Computed values

Sc6GeAs2S3 (C2/m) / r²SCAN / electrons per atom (filled shells, Sc 3d): 1.8 / band centre from the Fermi level (filled shells, Sc 3d): -3.23 eV / electrons per atom (filled shells, Ge 4s): 1.4 / band centre from the Fermi level (filled shells, Ge 4s): -8.74 eV / electrons per atom (filled shells, Ge 4p): 3.4 / band centre from the Fermi level (filled shells, Ge 4p): -2.15 eV
monoclinic GaLaO₅Ti (C2/c) / r²SCAN / electrons per atom (filled shells, Ga 4p): 0.7 / band centre from the valence band top (filled shells, Ga 4p): -3.25 eV / electrons per atom (filled shells, Ti 3d): 1.9 / band centre from the valence band top (filled shells, Ti 3d): -2.91 eV / electrons per atom (filled shells, O 2p): 4.9 / band centre from the valence band top (filled shells, O 2p): -2.02 eV
trigonal Al₂NiPd₃Zr₂ (P3m1) / r²SCAN / electrons per atom (filled shells, Al 3p): 2.4 / band centre from the Fermi level (filled shells, Al 3p): -2.94 eV
rhombohedral BaGaRhSr (R3m) / r2SCAN+rVV10 / electrons per atom (filled shells, Ba 5p): 6.0 / band centre from the Fermi level (filled shells, Ba 5p): -14.16 eV / electrons per atom (filled shells, Rh 4d): 8.7 / band centre from the Fermi level (filled shells, Rh 4d): -2.29 eV / electrons per atom (filled shells, Ga 4s): 1.5 / band centre from the Fermi level (filled shells, Ga 4s): -6.55 eV
tetragonal Ir₂MgTi (P4/mmm) / r²SCAN / electrons per atom (filled shells, Ti 3d): 2.8 / band centre from the Fermi level (filled shells, Ti 3d): -3.57 eV / electrons per atom (filled shells, Ir 5d): 8.2 / band centre from the Fermi level (filled shells, Ir 5d): -3.56 eV
LaFe2Al2B (P4/mmm) / r²SCAN / electrons per atom (filled shells, Al 3p): 2.2 / band centre from the Fermi level (filled shells, Al 3p): -2.80 eV / electrons per atom (filled shells, B 2p): 2.6 / band centre from the Fermi level (filled shells, B 2p): -3.22 eV
tetragonal Ir₂Nb₃Pd (P4/mmm) / r²SCAN / electrons per atom (filled shells, Nb 4d): 4.2 / band centre from the Fermi level (filled shells, Nb 4d): -2.54 eV / electrons per atom (filled shells, Ir 5d): 7.8 / band centre from the Fermi level (filled shells, Ir 5d): -3.28 eV / electrons per atom (filled shells, Pd 4d): 9.2 / band centre from the Fermi level (filled shells, Pd 4d): -3.68 eV
orthorhombic LiNaSe (Pnma) / r²SCAN / electrons per atom (filled shells, Se 4p): 5.4 / band centre from the valence band top (filled shells, Se 4p): -1.26 eV
triclinic C₁₀H₁₀Cl₄CuN₂S (P1̄) / r2SCAN+rVV10 / electrons per atom (filled shells, N 2p): 3.1 / band centre from the valence band top (filled shells, N 2p): -7.05 eV / electrons per atom (filled shells, H 1s): 0.6 / band centre from the valence band top (filled shells, H 1s): -6.76 eV / electrons per atom (filled shells, Cu 3d): 9.3 / band centre from the valence band top (filled shells, Cu 3d): -1.95 eV
trigonal BiO₆SrTa (P3̄1c) / r²SCAN / electrons per atom (filled shells, Bi 6s): 1.0 / band centre from the valence band top (filled shells, Bi 6s): -8.19 eV / electrons per atom (filled shells, Bi 6p): 1.0 / band centre from the valence band top (filled shells, Bi 6p): -3.69 eV / electrons per atom (filled shells, Ta 5d): 2.3 / band centre from the valence band top (filled shells, Ta 5d): -3.02 eV
orthorhombic CuSe₃SrY (Pnma) / r²SCAN / electrons per atom (filled shells, Y 4d): 1.9 / electrons per atom (filled shells, Cu 3d): 9.8 / band centre from the valence band top (filled shells, Cu 3d): -1.86 eV / electrons per atom (filled shells, Se 4p): 5.0 / band centre from the valence band top (filled shells, Se 4p): -2.79 eV
hexagonal Cu₃Ni₂Ti₃ (P6̄2m) / r²SCAN / electrons per atom (filled shells, Ti 3d): 3.0 / band centre from the Fermi level (filled shells, Ti 3d): -2.26 eV / electrons per atom (filled shells, Ni 3d): 8.8 / band centre from the Fermi level (filled shells, Ni 3d): -2.85 eV / electrons per atom (filled shells, Cu 3d): 9.7 / band centre from the Fermi level (filled shells, Cu 3d): -3.29 eV
BaBiZnF7 (P21/c) / r²SCAN / electrons per atom (filled shells, Zn 3d): 10 / band centre from the valence band top (filled shells, Zn 3d): -3.05 eV / electrons per atom (filled shells, F 2p): 5.7 / band centre from the valence band top (filled shells, F 2p): -2.46 eV
monoclinic La₆OPd₂ (P2₁/c) / r²SCAN / electrons per atom (filled shells, La 5d): 2.1 / band centre from the Fermi level (filled shells, La 5d): -1.44 eV / electrons per atom (filled shells, La 4f): 0.1 / band centre from the Fermi level (filled shells, La 4f): -1.80 eV / electrons per atom (filled shells, Pd 4d): 9.1 / band centre from the Fermi level (filled shells, Pd 4d): -3.55 eV
Fe3Co (Pmma) / r²SCAN / electrons per atom (filled shells, Fe 3d): 6.8 / band centre from the Fermi level (filled shells, Fe 3d): -2.51 eV / electrons per atom (filled shells, Co 3d): 7.7 / band centre from the Fermi level (filled shells, Co 3d): -2.78 eV
orthorhombic Cu₅Ga₇La (Imm2) / r²SCAN / electrons per atom (filled shells, Ga 4s): 1.1 / band centre from the Fermi level (filled shells, Ga 4s): -6.64 eV / electrons per atom (filled shells, Ga 4p): 2.2 / band centre from the Fermi level (filled shells, Ga 4p): -4.07 eV
cubic Ca₃Mo₂O₁₂Si₃ (Ia3̄d) / r2SCAN+U / electrons per atom (filled shells, Mo 4d): 4.1 / band centre from the valence band top (filled shells, Mo 4d): -2.75 eV / electrons per atom (filled shells, Si 3p): 0.9 / band centre from the valence band top (filled shells, Si 3p): -5.64 eV / electrons per atom (filled shells, O 2p): 5.2 / band centre from the valence band top (filled shells, O 2p): -4.02 eV
orthorhombic Ba₂Bi₄Cd₃ (Cmce) / r2SCAN+rVV10 / electrons per atom (filled shells, Bi 6p): 4.3 / band centre from the Fermi level (filled shells, Bi 6p): -2.00 eV
monoclinic Mn₂O₆SbV (P2₁/c) / r2SCAN+U / electrons per atom (filled shells, Mn 3d): 5.2 / band centre from the valence band top (filled shells, Mn 3d): -2.77 eV / electrons per atom (filled shells, V 3d): 3.1 / band centre from the valence band top (filled shells, V 3d): -2.14 eV / electrons per atom (filled shells, Sb 5s): 0.7 / band centre from the valence band top (filled shells, Sb 5s): -9.49 eV
rhombohedral O₃SnSr (R3̄c) / r²SCAN / electrons per atom (filled shells, Sn 5s): 0.6 / band centre from the valence band top (filled shells, Sn 5s): -6.56 eV / electrons per atom (filled shells, Sn 5p): 0.9 / band centre from the valence band top (filled shells, Sn 5p): -3.68 eV / electrons per atom (filled shells, O 2p): 5.2 / band centre from the valence band top (filled shells, O 2p): -1.71 eV
monoclinic Au₈GeSb₂ (C2/m) / r²SCAN / electrons per atom (filled shells, Au 5d): 9.7 / band centre from the Fermi level (filled shells, Au 5d): -4.59 eV / electrons per atom (filled shells, Ge 4s): 1.7 / band centre from the Fermi level (filled shells, Ge 4s): -8.96 eV / electrons per atom (filled shells, Ge 4p): 2.9 / band centre from the Fermi level (filled shells, Ge 4p): -4.42 eV
SrSnP (P4/nmm) / r2SCAN+rVV10 / electrons per atom (filled shells, Sn 5s): 1.5 / band centre from the Fermi level (filled shells, Sn 5s): -7.30 eV / electrons per atom (filled shells, Sn 5p): 2.5 / electrons per atom (filled shells, P 3p): 4.5 / band centre from the Fermi level (filled shells, P 3p): -2.05 eV
rhombohedral AgCl₆Re (R3̄) / r²SCAN / electrons per atom (filled shells, Ag 4d): 9.8 / band centre from the Fermi level (filled shells, Ag 4d): -2.58 eV / electrons per atom (filled shells, Re 5d): 4.9 / band centre from the Fermi level (filled shells, Re 5d): -3.77 eV / electrons per atom (filled shells, Cl 3p): 5.3 / band centre from the Fermi level (filled shells, Cl 3p): -3.09 eV
orthorhombic Cd₂O₅Pu (Cmcm) / r2SCAN+U / electrons per atom (filled shells, Cd 4d): 9.9 / band centre from the valence band top (filled shells, Cd 4d): -6.88 eV / electrons per atom (filled shells, Pu 6d): 1.6 / band centre from the valence band top (filled shells, Pu 6d): -3.64 eV / electrons per atom (filled shells, Pu 5f): 4.7 / band centre from the valence band top (filled shells, Pu 5f): -2.01 eV